Q: What does PBEsol give for monoclinic In<sub>2</sub>Ga<sub>2</sub>N<sub>3</sub>Sb (space group Pm, monoclinic)?
A: The formation energy is -0.1 eV/atom.

Task: estimate the PBEsol result for monoclinic Al<sub>5</sub>BP<sub>6</sub> (space group Cm, monoclinic).
Answer: formation energy -0.5 eV/atom

Task: estimate the PBEsol result for HfZr4S10 (space group R-3m).
Answer: formation energy -1.4 eV/atom

Q: What does PBEsol give for cubic Fe<sub>5</sub>Co<sub>3</sub> (space group Im-3m, cubic)?
A: The formation energy is 0.0 eV/atom.

Q: What does PBE+U give for monoclinic In<sub>2</sub>FeNiO<sub>6</sub> (space group C2/c, monoclinic)?
A: The formation energy is -1.6 eV/atom.

Task: estimate the PET-OMat-S (machine-learned potential) result for trigonal Re<sub>2</sub>Se<sub>3</sub>Te (space group P3m1, trigonal) (remark: doubtful: it includes the strain energy of another functional's geometry).
Answer: formation energy 0.0 eV/atom

Q: What does PBE+D3(BJ) give for SnVS2Se2 (space group P-3m1)?
A: The formation energy is -0.6 eV/atom.

Q: What does PBEsol give for fluorite TiO2 (space group Fm-3m)?
A: The formation energy is -2.9 eV/atom.
Experiment gives TiO2 (phase not stated) a formation enthalpy of -939.7 kJ/mol (298.15 K).